At the mBEEF level, the (100) surface of MgAg2GeTe4 (I-42m) (15.8 Å film) (remark: doubtful: it includes the strain energy of another functional's geometry) shows a surface energy of 0.40 J/m².
At the DFT-PBEsol level, CoCu2Al (11-20) (R3m) (t_film = 6.5 Å) shows a surface energy of 1.76 J/m².
According to hybrid DFT (HSE06), Ta3Cu2Al3 (11-20) (P3m1) (t_film = 8.7 Å) (remark: doubtful: it includes the strain energy of another functional's geometry) has a surface energy of 1.77 J/m².
At the HSEsol level, the (010) surface of Au3In2Sb (Cmcm) (3.7 Å film) (remark: doubtful: it includes the strain energy of another functional's geometry) shows a surface energy of 0.60 J/m².
According to PET-MAD-S 1.6 (machine-learned potential), the (11-20) surface of KLaS2 (R-3m) (4.2 Å film) has a surface energy of 0.62 J/m².
At the PET-OMat-S (machine-learned potential) level, NbNi (110) (P4/mmm) (t_film = 13.4 Å) shows a surface energy of 2.15 J/m².
According to PET-OMAD-S (machine-learned potential), the (101) surface of Mg2Pd (I4/mcm) (4.2 Å film) has a surface energy of 1.00 J/m².
At the SG4 level, Sr2Ni3 (11-20) (P-3m1) (t_film = 8.1 Å) (remark: doubtful: it includes the strain energy of another functional's geometry) shows a surface energy of 1.02 J/m².